[r²SCAN+rVV10] oxygen-deficient Sr-doped rutile TiO₂ (1 Ti-site Sr and 1 O vacancy in 12 f.u.), lowest-energy configuration found, relaxed to zero stress, space group P1, parent rutile axes with a ≤ b (remark: not checked against measurements; the rutile cell is probably only metastable; the rutile cell is partly reconstructed; the rutile cell can't hold a distortion that may lower it; undoped rutile TiO2 comes out much too soft; includes local shifts around the defects): mean polar displacement of Ti along a = 0.219 Å, mean polar displacement of Ti along b = 0.048 Å, mean polar displacement of Ti along c = 0.065 Å
[DFT-LDA] CaTiO₃ in the perovskite structure with 2 Nd and 2 Al substituting for Ca and Ti, respectively, per 8 f.u., single quasirandom supercell, fully relaxed at zero pressure, Pm phase, pseudocubic lattice parameters a ≤ b ≤ c (remark: not checked against measurements; the perovskite cell's tilts and polarity may come from its cation order; includes local shifts around the defects): mean polar displacement of Ti along a = 0.000 Å, mean polar displacement of Ti along b = 0.019 Å, mean polar displacement of Ti along c = 0.003 Å
[GGA-PBEsol] perovskite superlattice with BaTiO₃ and BaSnO₃ layered parallel to the (110) plane, 1/1 cation monolayers per period, no external stress, P4mm phase, a ≤ b in pseudocubic notation (remark: not checked against measurements): mean polar displacement of Ti along a = 0.000 Å, mean polar displacement of Ti along b = 0.000 Å, mean polar displacement of Ti along c = 0.184 Å, ionic polarization from formal charges = 13.7 μC/cm²
[DFT-LDA] perovskite SrTiO3 with 4 Ba for Sr in 8 formula units, one quasi-random cell, (111) film clamped to the lattice of SrRuO3, space group Cc, pseudocubic axes a ≤ b ≤ c (remark: not checked against measurements; for one orientation of the dopants; omits the quantum motion that keeps real SrTiO3 non-polar; includes local shifts around the defects): mean polar displacement of Ti along a = 0.033 Å, mean polar displacement of Ti along b = 0.033 Å, mean polar displacement of Ti along c = 0.036 Å
[DFT-LDA] rutile TiO2 with 3 Sb for Ti and 1 Li for Ti in 16 formula units, lowest arrangement found, stress-free, space group C2, the ideal rutile cell's axes a ≤ b (remark: not checked against measurements; the rutile cell can't hold a distortion that may lower it; undoped rutile TiO2 comes out much too soft; includes local shifts around the defects): mean polar displacement of Ti along a = 0.000 Å, mean polar displacement of Ti along b = 0.000 Å, mean polar displacement of Ti along c = 0.005 Å, ionic polarization from formal charges = 0.7 μC/cm²
[GGA-PBEsol] BaTiO₃ in the perovskite structure with 1 La and 1 Sc substituting for Ba and Ti, respectively, per 8 f.u., one stress-free SQS supercell, R3m symmetry, a_pc ≤ b_pc ≤ c_pc (remark: not checked against measurements; includes local shifts around the defects): mean polar displacement of Ti along a = 0.094 Å, mean polar displacement of Ti along b = 0.094 Å, mean polar displacement of Ti along c = 0.094 Å
[r²SCAN+rVV10] perovskite SrTiO3 with 6 Ca for Sr and 6 Zr for Ti in 8 formula units, one quasi-random cell, stress-free, space group P1, pseudocubic axes a ≤ b ≤ c (remark: not checked against measurements; the perovskite cell's tilts and polarity may come from its cation order; omits the quantum motion that keeps real SrTiO3 non-polar; includes local shifts around the defects): mean polar displacement of Ti along a = 0.045 Å, mean polar displacement of Ti along b = 0.035 Å, mean polar displacement of Ti along c = 0.135 Å